DFT results

MnS (space group Fm-3m) / HSE (remark: not the ground state) / calculated bandgap: 0.0 eV
red copper oxide (space group Pn-3m) / r²SCAN / calculated bandgap: 0.8 eV [observed: band gap = 2.17 eV]